First-principles data

chalcopyrite ZnSnAs2 (I-42d), (110) surface by the study of adsorption in HSE06 (starting from r2SCAN+rVV10's structures) -> NH3 adsorption energy (HSE06) -1.04 eV